First-principles data

Task: estimate the r2SCAN+rVV10 result for antipolar orthorhombic (Pbca) HfO2 with Er on 6.25% of the cation sites and compensating vacancies on 1.56% of the O sites (clamped to the polar phase's (111) plane at +2% biaxial strain, in its own lowest orientation, one quasi-random Hf30Er2O63 cell).
Answer: effective number of nearest neighbors of Er 6.9, mean bond length around Er 2.296 angstrom, effective number of nearest neighbors of Hf 6.6, mean bond length around Hf 2.140 angstrom, effective number of nearest neighbors of O 3.4 and mean bond length around O 2.145 angstrom